Computed values

According to r2SCAN+rVV10//rev-vdW-DF2, an adlayer of N(CH3)3 on Ru(0001) (1.02 nm² cell) (remark: at best metastable in rev-vdW-DF2) has a mean adsorption energy per adsorbate (negative if bound) (3.9 per nm²) of -0.89 eV.